Calculated properties

* Sb2Se3, isolated sheet: WC IP 5.35 eV
* chalcopyrite AgInSe2 in I-42d, (110) surface, 6.6-Å-thick slab: HSE06 hybrid DFT IP 6.28 eV
* monoclinic Li2ZrO3, (010) surface, 4.5-Å-thick slab: r2SCAN meta-GGA IP 4.93 eV
* Sb2SeTe2 in R3m, isolated sheet, 3-layer slab: r²SCAN+D3(BJ) (remark: doubtful) IP 4.21 eV
* BN in P-6m2, isolated sheet, 4-layer slab: DFT-LDA (remark: doubtful) IP 6.14 eV
* K4PtPd in R-3m, (11-20) surface, 10.7-Å-thick slab: vdW-DF IP 2.42 eV
* GeBi2Te4 in R3m, isolated sheet, number of layers: 1: DFT-LDA (remark: doubtful) IP 5.46 eV
* Cs2TiBrICl4 in I4mm, (100) surface, 11.1 Å film: DFT (PBE) IP 6.10 eV
* Sn3S2Se4 in Cm, isolated sheet, number of layers: 1: DFT-LDA (remark: doubtful) IP 6.09 eV
* ordered SnS0.5Se0.5 in Amm2, isolated sheet, 4-layer slab: HSE06@PBE (remark: doubtful) IP 4.17 eV
* GaAlO3 in R-3, (10-11) surface, 16.1-Å-thick slab: revPBE+D3(BJ) IP 6.87 eV
* InGaSb2 in Pmn21, (100) surface, 4.4 Å film: HSE06+D3(BJ) IP 5.43 eV